Calculated properties

Within ωB97M-V//ωB97X-D3(BJ), the gas-phase dissociative ionization e⁻ + Sn(OAc)2 → Sn(OAc) + OAc⁺ (rearranged) + 2 e⁻ (remark: not checked against measurements) is found to have an Eth (thermochemical, 0 K) of 11.87 eV.
Within rev-vdW-DF2, the reaction SiHF3* → SiHF2* + F* on Si-terminated TaSi2(10-12) (remark: a lower path, on which other bonds change too, may exist) is found to have a Si-F separation at the saddle point for the dissociating bond of 1.74 angstrom, an absolute value of the transition-state imaginary frequency, frozen slab of 65 cm-1, a Q_ads^TS (Bader, net) of -0.35 e and a ZPE correction to the forward barrier of -0.04 eV.
An O atom (neighbours In at 2.07 Å (which has 6 O), In at 2.07 Å (5 O), In at 2.11 Å (6 O)) in amorphous InGaO_x (In/Ga = 3/1) (quenched structure 4, no defects, broadening of 1 eV, energy axis shifted so the ZnO peak matches experiment) was studied in r2SCAN with a full core hole (remark: not checked against measurements; a learned potential made the glass), where its maximum cross-section σ_max of the 1st of 2 O K-edge absorption peaks equals 1.08 Mb and its oxygen K-edge photoabsorption cross section at peak 2 of 2 equals 0.77 Mb.
a single H trapped at an O vacancy in amorphous In–Zn–O with an In:Zn cation ratio of 1:2 (total charge -1, r(H–Zn)₁ = 1.67 Å, r(H–Zn)₂ = 1.70 Å, r(H···O) = 2.46 Å to the nearest O) was studied in r²SCAN (remark: a learned potential made the glass; this method's wavenumbers just missed their lab check), where its highest H vibrational frequency in the harmonic approximation equals 1353 cm-1 and its Bader charge of H equals -0.44 e.
Within PBE0-D3(BJ)//ωB97X-D3(BJ), the gas-phase dissociative ionization e⁻ + SiH3(iPr) → SiH3 + iPr⁺ + 2 e⁻ (remark: not checked against measurements) is found to have an Eth (thermochemical, 0 K) of 10.61 eV.
An O atom (bonded to 2 In and 2 Zn at 2.01 to 2.12 Å) in a-InGaZnO (In:Ga:Zn = 1:1:2) (no defects, quench #6) was studied in HSE06 on r2SCAN geometries (remark: such values missed their lab check; a learned potential made the glass), where its ¹⁷O quadrupole coupling C_Q (eQV_zz/h) equals 2.18 MHz.
Within r²SCAN, an O atom (neighbours Ga at 1.80 Å (which has 3 O), Zn at 1.92 Å (4 O), Ga at 1.95 Å (5 O); 2.48 Å from the defect) at an O vacancy (charge +1; the missing O was bonded to 2 In, 1 Ga and 1 Zn; nearest metals In at 1.7 Å, Ga at 1.8 Å, Zn at 2.6 Å, In at 2.6 Å and Ga at 3.7 Å) in a-InGaZnO (In:Ga:Zn = 1:3:2) (remark: a learned potential made the glass; this form is never the stable one in HSE06) is found to have a s-orbital spin population in the atom's PAW sphere of 0.003 electrons and a p-orbital spin population in the atom's PAW sphere of 0.065 electrons.
Within r2SCAN on HSE06 geometries, the F–F complex (F_O–F_i) in monoclinic hafnium(IV) oxide (charge +1, spin 1/2, on the O site with 3 Hf at a mean 2.08 Å, about C1 symmetry, nucleus: Hf with 7 O at 2.06 to 2.20 Å, 2.16 Å from the atom with the most spin) (remark: a lower, rearranged state exists; the isotropic part lacks core polarization) is found to have a ¹⁷⁷Hf isotropic hyperfine parameter a_iso of -19.1 MHz and a ¹⁷⁷Hf anisotropic hyperfine parameter b (A∥ = a + 2b) of -0.77 MHz.
Within RPBE, Cl in place of Sc at the Σ11 (113)[1-10] symmetric tilt boundary of an L1_2 Al3Sc bicrystal (areal solute density 1/1.11 nm⁻²) (remark: not checked against measurements) is found to have a minimum segregation energy over all sites, relative to a substitutional site in bulk Al3Sc (negative if bound) of -1.42 eV.
The reaction O-H* + InMe2(dmp) → O-InMe(dmp)* + CH4 (first ligand exchange; dmp = 3-dimethylaminopropyl) on β-phase Ga2O3(010) surface after hydroxylation, with areal densities of 5.8 nm⁻² for terminal OH and 5.8 nm⁻² for bridging OH (in-plane supercell area 1.37 nm²) was studied in ωB97M-V//r2SCAN+rVV10 (remark: r2SCAN+rVV10 missed its lab check on barriers; a higher saddle may lie on the way; a lower path may exist), where its ΔE‡ (from the adsorbed state) equals 0.93 eV, its transition-state energy relative to the separated reactants equals -0.06 eV and its energetic span of the reaction path, desorption included (largest rise from any state to a later one) equals 0.93 eV.
Within r2SCAN+rVV10, the reaction GeH4(g) → GeH3* + H* (dissociative adsorption) at the two atoms of one dimer (bare Si and bare Si) on clean Si0.25Ge0.75(001)-2×1, strained to the lattice of Si (−3.0%) (2.36 nm² cell) (remark: one random arrangement of the alloy) is found to have a zero-point vibrational contribution to ΔE_ads in the pre-reaction state of 0.03 eV.
The model's 5 O atoms bonded to four Al in the amorphous Al2O3 in a stack of Al2O3 film on (0001)-oriented 4H-SiC was studied in PBEsol on HSE06 geometries (remark: atoms' shifts narrowly missed their lab check; one small model of the interface), where its mean initial-state O 1s core-level shift (CLS), referenced to the average BE inside the a-Al2O3 equals 0.05 eV, its minimum initial-state O 1s core-level shift relative to the mean line inside the amorphous Al2O3 equals -0.19 eV and its maximum initial-state O 1s core-level shift relative to the mean line inside the amorphous Al2O3 equals 0.19 eV.